Simulation summary

crystal	space group	method	remark	formation energy referenced to the Pm$\bar{3}$m phases of Cu$_{3}$N and Cu$_{3}$As [meV per atom]
Cu6AsN	Fm-3m	PBEsol	doubtful: the cell and its end members may not have kept one structure	12.37